We ran PBEsol ΔSCF on r2SCAN+rVV10 geometries on a Hf atom (bonded to 3 N and 5 C, and to F of the surface) of intact adsorbed HfCp(NMe2)3 on a-HfO$_2$ (6.7 F/nm²) (surface coverage 0.84 nm⁻²) (remark: not checked against measurements; one small patch, and a learned potential made the glass; the surface is metastable, as it has a lower form; less sure for a transition metal in a compound) and found that its core-level Hf 4f7/2 binding-energy shift (relative to Hf bonded to 3 N and 5 C in gaseous HfCp(NMe2)3) is 1.55 eV.